Formula	Case	Method	Remark	Result
H-covered 2×2 GaN(0001) with adsorbed N adatoms	neutral Zn atom on Ga's site, 1.05 nm² cell	r2SCAN+rVV10	this method missed its lab check; the polar slab has an unscreened field	segregation energy from the fifth atomic layer to the top atomic layer (a covered site) (negative if favourable) 0.18 eV; segregation energy E_seg in the third atomic layer relative to the fifth (negative if favourable) -0.41 eV
GaN (0001) face covered with adsorbed hydrogen	neutral Mg atom on Ga's site, H on three top atoms in four, 1.05 nm² cell	HSE06-D3(BJ)//r2SCAN+rVV10	r2SCAN+rVV10 missed its lab check; includes a rearrangement of the surface; other bonds change too; the polar slab has an unscreened field	segregation energy from the fifth atomic layer to the top atomic layer (a covered site) (negative if favourable) -1.26 eV
H-covered GaN(0001)	neutral In atom on Ga's site, H on three top atoms in four, 1.05 nm² cell	RPBE//r2SCAN+rVV10	r2SCAN+rVV10 missed its lab check	segregation energy from the fifth atomic layer to the top atomic layer (a covered site) (negative if favourable) -0.44 eV; segregation energy from the fifth atomic layer to the top atomic layer (a threefold site) (negative if favourable) -0.15 eV; segregation energy E_seg in the third atomic layer relative to the fifth (negative if favourable) -0.04 eV
H-covered 2×2 GaN(0001) with adsorbed N adatoms	neutral Y atom on Ga's site, 1.05 nm² cell	RPBE//r2SCAN+rVV10	r2SCAN+rVV10 missed its lab check	segregation energy from the fifth atomic layer to the top atomic layer (a covered site) (negative if favourable) 0.33 eV; segregation energy from the fifth atomic layer to the top atomic layer (a site that bears an adatom) (negative if favourable) -1.43 eV; segregation energy E_seg in the third atomic layer relative to the fifth (negative if favourable) -1.39 eV
H-covered 2×2 GaN(0001) with adsorbed N adatoms	neutral Al atom on Ga's site, 1.05 nm² cell	r2SCAN+rVV10	this method missed its lab check	segregation energy from the fifth atomic layer to the top atomic layer (a covered site) (negative if favourable) 0.42 eV; segregation energy from the fifth atomic layer to the top atomic layer (a site that bears an adatom) (negative if favourable) 0.20 eV; segregation energy E_seg in the third atomic layer relative to the fifth (negative if favourable) -0.02 eV
H-covered 2×2 GaN(0001) with adsorbed N adatoms	neutral Si atom on Ga's site, 1.05 nm² cell	HSE06-D3(BJ)//r2SCAN+rVV10	r2SCAN+rVV10 missed its lab check; the polar slab has an unscreened field	segregation energy from the fifth atomic layer to the top atomic layer (a covered site) (negative if favourable) -0.43 eV; segregation energy from the fifth atomic layer to the top atomic layer (a site that bears an adatom) (negative if favourable) 0.35 eV; segregation energy E_seg in the third atomic layer relative to the fifth (negative if favourable) -0.38 eV